Calculated properties

At the r2SCAN+rVV10 level, AlNO4 (C2, no. 5) shows an E_f of -1.44 eV/atom.
At the r²SCAN level, SnZrGe (Immm, no. 71) shows a density of 6.91 g/cm^3, an energy above the convex hull of competing phases of 106 meV per atom, an E_coh per atom of 4.75 eV/atom and a total density of states (TDOS) at E_F of 0.39 per eV per atom.
At the r²SCAN level, Fe4BiAg3O12 (Im-3, no. 204) shows an E_f of -1.05 eV/atom.
According to r2SCAN+rVV10, FeSc2TaS6 (F222) has an atomic volume of 19.6 Å3/atom.
According to r2SCAN+rVV10, RuRh2Te6 (Pnma, no. 62) has a net magnetization of 0.00 Bohr magnetons per atom.
At the r2SCAN with independent particles and G0W0's gap level, CsScGeSe4 (I-4) (gap: G0W0, wavelength: 589, thickness: 500) shows a difference in optical absorption threshold between polarizations of 0.28 eV, an α(589 nm) of 0.00 per μm, a photovoltaic efficiency limit for an absorber thickness of 500 nm of 0.0 %, an electronic contribution to the relative permittivity at the independent-particle level of 4.51 and an Abbe no. of 18.8.
At the r²SCAN level, Pt4Li3H12 (Im-3m, no. 229) shows a density of 8.02 g/cm^3, an E_coh per atom of 3.22 eV/atom and a total density of states (TDOS) at E_F of 0.11 per eV per atom.
At the r2SCAN+rVV10 level, PrZrCl7 (P-1) shows an E_f of -2.37 eV/atom.
At the r2SCAN+U level, TaAlNiO6 (P6_322, no. 182) shows an atomic volume of 9.5 Å3/atom.
According to r²SCAN, Fe18C5 (P312, no. 149) has a density of 7.33 g/cm^3, an energy above the convex hull of competing phases of 159 meV per atom, an E_coh per atom of 5.15 eV/atom and a total density of states (TDOS) at E_F of 0.67 per eV per atom.
At the r²SCAN level, SnAl2Si2 (Pmm2, no. 25) shows a density of 3.67 g/cm^3, an energy above the convex hull of competing phases of 64 meV per atom, an E_coh per atom of 3.89 eV/atom and a total density of states (TDOS) at E_F of 0.23 per eV per atom.
According to r2SCAN+U, FeBiO3 (P2_13, no. 198) has a net magnetization μ₀M with unconstrained spin directions of 0.00 T and a net magnetic moment per magnetic atom with unconstrained spin directions of 0.00 μB.
According to r2SCAN+U+rVV10, VGa2O4 (Imma, no. 74) has an E_f of -2.18 eV/atom.
According to r2SCAN+rVV10, MoBi2O5 (P1, no. 1) has a density of 8.10 g/cm^3, an energy above the convex hull of competing phases of 56 meV per atom, an E_coh per atom of 4.84 eV/atom and a total density of states (TDOS) at E_F of 0.05 per eV per atom.
At the r2SCAN+U level, CoSrO2F (Pnma, no. 62) shows an atomic volume of 12.7 Å3/atom.
According to r²SCAN, LaGa3O6 (C2) (no spin) has an E_f of -2.40 eV/atom.